Calculated properties

HSE06 gives Na4MgSi2Se6 (C2) an E_f of -1.08 eV atom⁻¹.
r²SCAN gives Bi replacing Zn (Bi_Zn) in Ca2ZnSi2O7 (P-421m) (1 in every 4 substituted) (remark: doubtful: two programs disagree under PBEsol) a maximum local spin moment of 0.343 μB.
r²SCAN gives Mg3SiGe (Pmc21) a V/N of 19.4 Å^3/atom.
r2SCAN+rVV10+SOC gives a TaNbIn(100) slab (I4mm) (film thickness 8.7 Å) a density of states within about 0.2 eV of the Fermi energy of 1.038 states/eV per atom.
rev-vdW-DF2 gives Sr5Ge2Sb (Fmmm) a density of states within about 0.4 eV of the Fermi energy of 0.341 states/eV per atom.
PET-OMat-S (machine-learned potential) gives HfS (I41md) an E_f of -1.45 eV atom⁻¹.
r²SCAN gives a neutral Ta-site vacancy (v_Ta) in TaV2Fe3 (P4/mmm) (periodic cell with 24 atoms) (remark: doubtful) an average nearest-neighbor outward relaxation at the defect site of -0.120 Å and a largest displacement of a host atom of 0.212 Å.
PBEsol+DMFT gives PdNi2Sn4 (C2/m) a largest paramagnetic-state d-shell local moment at long times of 0.035 μB, a largest instantaneous d-electron local moment of 0.953 μB and a quasiparticle mass renormalisation of 1.117.
r²SCAN gives Te replacing P (Te_P) in ordered BeSnP0.5As1.5 (C2) (1 in every 6 substituted) a lattice parameter a of 12.51 Å, a length of lattice vector b of 5.602 Å, a unit-cell edge length c of 5.603 Å, an avg. dopant–NN distance (2 neighbors) of 2.472 Å and a relative change in mean atomic volume of 1.553 %.
WC predicts that Hf substituting for Zr (next to 2 N and 2 O) in Zr8N3O2 (C2/m) (1 in 16) (remark: doubtful: it includes the strain energy of another functional's geometry) has a substitution energy E_sub of 0.12 eV.
HSE06 predicts that neutral antisite La on the Ca sublattice (La_Ca) in CaMgLa2 (P4mm) (periodic cell with 32 atoms) has a density of states within about 0.4 eV of the Fermi energy of 0.933 states/eV per atom.
rMS-RPBEl predicts that a Ni2AgSn(100) slab (Ama2) (film thickness 8.8 Å) (remark: doubtful: it includes the strain energy of another functional's geometry) has a surface energy per unit area of 0.93 J/m².
PET-OMAD-S+D3(BJ) (machine-learned potential) predicts that S replacing Se (S_Se) (site 4 of 5) in In2Se5 (P1) (1 in every 20 substituted) has a substitution energy E_sub of -0.17 eV.
PBEsol gives Ni2PdSi4 (Cm) a density of states within about 0.4 eV of the Fermi energy of 0.338 states/eV per atom and an energy relative to the composition-weighted average of Pd3Si4 and Ni3Si4 in their C2/m forms of 37.05 meV per atom.
r2SCAN+D3(BJ)-ATM gives a neutral interstitial H atom (H_i) in zeta-V2O5 (in the oxygen-rich limit, using a cell of 42 atoms) a formation enthalpy of -0.81 eV.
OFR2 predicts that Sb replacing Ge (Sb_Ge) (next to 4 Ge) in GeSi2 (P-3m1) (1 in every 16 substituted) (remark: doubtful: it includes the strain energy of another functional's geometry) has a substitution energy E_sub of 1.04 eV.
r²SCAN gives a SrMgZn2F8(010) slab (Cmmm) (film thickness 10.6 Å) an ionization energy of 7.66 eV.
HSE06 gives ordered Sc0.625Al0.375N (P-4) a theoretical maximum bandgap in the neighbourhood of the Fermi energy of 3.699 eV and a theoretical energy separation between the highest filled and lowest empty states of 3.699 eV.
revTPSS predicts that a neutral Si-site vacancy (V_Si) (next to 5 Si, 4 Ti and 1 W) in Ti3WSi8 (C222) (periodic cell with 24 atoms) has a density of states within about 0.4 eV of the Fermi energy of 0.379 states/eV per atom.
TM predicts that the (001) surface of SrMgSn (Pnma) (8.7 Å film) (remark: doubtful: it includes the strain energy of another functional's geometry) has a surface energy per unit area of 0.85 J/m².
r²SCAN predicts that Sn replacing Ag (Sn_Ag) in AgAlTe2 (I-42d) (1 in every 8 substituted) has a substitution energy E_sub of 2.37 eV.
r²SCAN predicts that a CaSc4Ni5(110) slab (P4/mmm) (film thickness 4.5 Å) has a density of states within about 0.2 eV of the Fermi energy of 0.777 states/eV per atom.
PBEsol predicts that Ga replacing Sn (Ga_Sn) (site 1 of 2) in ordered Mg0.5Hg0.5SnAs2 (I-4) (1 in every 8 substituted) has a theoretical energy separation between the highest filled and lowest empty states of 0.000 eV.
r2SCAN+SOC gives Y6Sb5Se (C2/m) a density of states within about 0.4 eV of the Fermi energy of 0.216 states/eV per atom.
PBEsol predicts that a MnBiSe2Br(001) slab (Pnma) (film thickness 12.7 Å) (remark: not the ground state) has a magnetization M of 0.99 μ_B/atom.
HSE06 predicts that a TiV6Mo5(010) slab (Cmmm) (film thickness 19.4 Å) has a density of states within about 0.2 eV of the Fermi energy of 0.792 states/eV per atom.
PBEsol predicts that La3RhIn3Sn2 (P-62m) has a V/N of 25.8 Å^3/atom.
PBE0 gives Ti substituting for Zr (next to 6 S) in Zr2Sn3S7Se3 (P1) (1 in 4) a theoretical maximum bandgap in the neighbourhood of the Fermi energy of 2.075 eV and a theoretical energy separation between the highest filled and lowest empty states of 2.075 eV.
r2SCAN+SOC predicts that a neutral Al-site vacancy (V_Al) (site 1 of 5) in Ba2MgAl7 (P-4m2) (periodic cell with 30 atoms) has a density of states within about 0.4 eV of the Fermi energy of 0.375 states/eV per atom.
SevenNet-0 (machine-learned potential) predicts that BaMgO2 (Pnma) has a bulk modulus B of 77 GPa.
HSE12 predicts that a two-dimensional crystal of ordered In0.75Ga0.25Te0.5Se0.5 (Pm) (1L) (remark: doubtful) has an ionization energy of 6.25 eV.
PBEsol predicts that a Hf2CSb(11-20) slab (R-3m) (film thickness 5.1 Å) has a surface energy per unit area of 2.05 J/m².